Formula; Symmetry; Method; Result
Ni₂O₅P; Pnma; r2SCAN; bulk elastic modulus 159 GPa
Ru₂LaSi₂; I4/mmm; r2SCAN; "modulus of rigidity (G) 80 GPa; Young modulus 197 GPa"
BaSi₆ON₈; Imm2; r2SCAN; "modulus of rigidity (G) 110 GPa; Young modulus 274 GPa"
Co₁₉Dy₅P₁₂; P6̄2m; r2SCAN; ΔE_f -0.85 eV per atom